First-principles data

At the optB88-vdW//rev-vdW-DF2 level, the reaction N2* → 2 N* on Ir(211) precovered with 9.1 NH per nm² (1.09 nm² cell) (remark: not checked against measurements; the layer rearranges into a higher form than its reference, and a lower one may exist) shows a surface reaction energy ΔE, each adsorbate in its own cell of 1.68 eV.

According to RPBE//rev-vdW-DF2, the reaction Ni(CH2CHCH2)(Cp)* → Ni(cyclo[CCHCHCHCH])(CH2CHCH2)* + H* on Al/Ni-terminated NiAl(110) precovered with 12.8 Al per nm² (0.94 nm² cell) (remark: this method puts whole depositions too far uphill; the surface itself rearranges; an adsorbate's ring lies on the surface, and has nearly left its metal; an adsorbed state may be short-lived) has a surface reaction energy ΔE, each adsorbate in its own cell of 0.02 eV.